Y3ScO6 (R-3, No. 148), -2% uniaxial strain along [11-20] / r²SCAN / calculated smallest direct gap 5.149 eV
Si2SnGe (Cc), +1% uniaxial strain along [001] / HSEsol / calculated smallest direct gap 0.999 eV / energy relative to the unstrained cell 0.983 meV/atom / uniaxial stress, positive in tension 1.340 GPa
Ga7PAs4Sb2 (R3m, No. 160) / r²SCAN0+SOC / calculated smallest direct gap 1.012 eV
NbVO5 (Pnma, No. 62) / HSE06 / calculated smallest direct gap 3.404 eV
Mg2CdZnS4 (R3m) / PBEsol+D3(BJ) / calculated smallest direct gap 1.945 eV
Fr2AsIBr4 (I4mm), on the lattice of Fr2PIBr4 / HSE06 / calculated smallest direct gap 3.436 eV
LiCuGa2Se2S2 (C2, No. 5), -2.4% biaxial strain in the (010) plane / GLLB-SC / calculated smallest direct gap 2.680 eV
ordered AlP0.6Sb0.4 (R3m, No. 160) / revTPSS / calculated smallest direct gap 0.836 eV
TiGeO4 (Cmmm, No. 65) / DSH / calculated smallest direct gap 3.736 eV
SnSb2Te4 (R-3m, No. 166), +2.4% biaxial strain in the (0001) plane / HISS / calculated smallest direct gap 0.516 eV
NbSe2Cl2 (C2/m, No. 12) / HSE06+D3 / calculated smallest direct gap 1.756 eV
NaRa2O6I (Fm-3m, No. 225) / DD-r²SCANH / calculated smallest direct gap 5.617 eV
ScYO4 (Cm) / r²SCAN / calculated smallest direct gap 4.155 eV
La2Ti2O7 (C2/m, No. 12) / r²SCAN / calculated smallest direct gap 4.595 eV; vs measured: La2Ti2O7 (P21): optical gap 4.0 eV
O1-NiO2 (P-3m1, No. 164), -0.8% uniaxial strain along [1-100] / HSE06+D3 / calculated smallest direct gap 2.861 eV / energy relative to the unstrained cell 0.797 meV/atom / uniaxial stress, positive in tension -3.070 GPa
RbPtO6Cl (P312) / HSE06 / calculated smallest direct gap 3.427 eV
CuInGeS4 (I-4, No. 82), +3% biaxial strain in the (100) plane, other dimensions held / DD-RSH-CAM / calculated smallest direct gap 2.767 eV
Ca4SnTe5 (I4/mmm, No. 139) / HSE06 / calculated smallest direct gap 1.038 eV / hole mass (harmonic mean over directions) 0.113 m_e
RbKAlF5 (Pmmm, No. 47), +3% shear strain between [010] and [100] / PBEsol / calculated smallest direct gap 6.516 eV
SrB2Te4 (Cccm, No. 66) / mBJ / calculated smallest direct gap 0.903 eV
SrCaO2 (I41/amd) / HSE12 / calculated smallest direct gap 5.479 eV
LaZnPO (R-3m, No. 166), -4.5% uniaxial strain along [11-20], other dimensions held / AM05 / calculated smallest direct gap 1.287 eV; vs measured: unstrained LaZnPO (P4/nmm): band gap 1.5 eV (approximate)
Y2C3N6 (C2/m) / AM05 / calculated smallest direct gap 2.627 eV
Hg3Zn4Se7 (I-4m2, No. 119), on the lattice of Hg3Zn4S7 / LDA / calculated smallest direct gap 0.340 eV